Calculated properties

Compound; Space group; Theory; Theoretical band-gap energy [eV]
Mg₈AuZn₂; #12; r2SCAN; 0.0